First-principles data

When the Ga3IrSr(101) surface (I4mm, no. 107) is calculated with r²SCAN, the surface formation energy is 1.07 J/m².